## ScAlO3 perovskite (Pnma)
HSE06 results
calculated smallest direct gap: 6.653 eV